Q: What does LDA give for HgPbSeTe in P3m1 (fixed PbCdSeTe cell) (remark: doubtful: the gap is so narrow that the bands may be crossed or inverted)?
A: The theoretical band gap is 0.06 eV.